Simulation summary

ZnInGaO4 (R3m), La-for-Zn substitution (LaZn), ordered host, 1×10²⁰ defects per cm³ in charge state +1, at 300 K, within the RTA, excluding free-carrier scattering / r2SCAN + T-matrix and Boltzmann transport (remark: this method missed its lab check on dopants that give free carriers; the defect's scattering is probably a little low; the real, disordered material conducts heat much less well) / frequency up to which the spectral thermal conductivity integrates to 50% of κ_lat 2.1 THz / phonon mean free path Λ corresponding to a normalized cumulative thermal conductivity of 50% 52 nm
β-Si3N4, Cd-for-Si substitution (CdSi), -2 charge state, 1 × 10²⁰ defects per cm³, at 300 K within the relaxation time approximation, excluding scattering by free carriers / PBEsol (partly with r2SCAN force constants) + T-matrix and Boltzmann transport (remark: the same calculation in r2SCAN missed its lab check on dopants that give free carriers; the defect's scattering is probably a little low; this method makes the pure crystal's conductivity far too high) / frequency up to which the spectral thermal conductivity integrates to 50% of κ_lat 4.7 THz / phonon mean free path Λ corresponding to a normalized cumulative thermal conductivity of 50% 35 nm
wurtzite ZnO (P63mc), Pt on Zn's site, charge -1, 1 unpaired electron, Pt relaxed off the site, no free-carrier scattering, 1e20 defects/cm³, 300 K, relaxation-time approximation / PBEsol (partly with r2SCAN force constants) + T-matrix and Boltzmann transport (remark: the same calculation in r2SCAN missed its lab check on dopants that give free carriers; the defect's scattering is probably a little low; leaves out scattering by the defect's spin or reorientation) / frequency up to which the spectral thermal conductivity integrates to 50% of κ_lat 2.7 THz / phonon mean free path Λ corresponding to a normalized cumulative thermal conductivity of 50% 23 nm
AlSb, N-for-Sb substitution (NSb), net charge -1, 1 unpaired e⁻, 1E20 defects/cc, temperature 300 K, relaxation-time approx., free-carrier scattering omitted / PBEsol (partly with r2SCAN force constants) + T-matrix and Boltzmann transport (remark: the same calculation in r2SCAN missed its lab check on dopants that give free carriers; the defect's scattering is probably a little low; leaves out scattering by the defect's spin or reorientation) / frequency up to which the spectral thermal conductivity integrates to 50% of κ_lat 0.94 THz / phonon mean free path Λ corresponding to a normalized cumulative thermal conductivity of 50% 600 nm
zinc-blende GeSi, S-for-Ge substitution (SGe), BTE-RTA at 300 K, ordered configuration, neutral defect density 1 × 10^20 cm^-3 / HSE06 (partly with r2SCAN force constants) + T-matrix and Boltzmann transport (remark: the same calculation in r2SCAN missed its lab check; rough, as its electronic state depends on the k-points; the real, disordered material conducts heat much less well; rough, as a distortion around the defect is nearly unstable; the force constants are rough) / frequency up to which the spectral thermal conductivity integrates to 50% of κ_lat 3.0 THz / phonon mean free path Λ corresponding to a normalized cumulative thermal conductivity of 50% 36 nm
monoclinic ZrO2 (P21/c), Fe on Zr's site, charge -1, 5 unpaired electrons, no free-carrier scattering, 1e20 defects/cm³, 300 K, relaxation-time approximation / HSE06 (partly with r2SCAN force constants) + T-matrix and Boltzmann transport (remark: the same calculation in r2SCAN missed its lab check on dopants that give free carriers; the defect's scattering is probably a little low; leaves out scattering by the defect's spin or reorientation; the host's anharmonic force constants fit less well than usual) / frequency up to which the spectral thermal conductivity integrates to 50% of κ_lat 2.9 THz / phonon mean free path Λ corresponding to a normalized cumulative thermal conductivity of 50% 19 nm
3C-SiC, In-for-C substitution (InC), charge state +1, 2 unpaired electrons, free-carrier scattering neglected, defect concentration 1 × 10²⁰ cm⁻³, T = 300 K, RTA / HSE06 (partly with r2SCAN force constants) + T-matrix and Boltzmann transport (remark: the same calculation in r2SCAN missed its lab check on dopants that give free carriers; the defect's scattering is probably a little low; leaves out scattering by the defect's spin or reorientation; may not be converged in the phonon mesh; rough, as its electronic state depends on the k-points) / frequency up to which the spectral thermal conductivity integrates to 50% of κ_lat 1.9 THz / phonon mean free path Λ corresponding to a normalized cumulative thermal conductivity of 50% 1100 nm
zinc-blende AlP (F-43m), La-for-Al substitution (LaAl), charge state 0, defect concentration 1×10²⁰ cm⁻³, T = 300 K, within the RTA / r2SCAN + T-matrix and Boltzmann transport (remark: this method missed its lab check) / frequency up to which the spectral thermal conductivity integrates to 50% of κ_lat 4.3 THz / phonon mean free path Λ corresponding to a normalized cumulative thermal conductivity of 50% 61 nm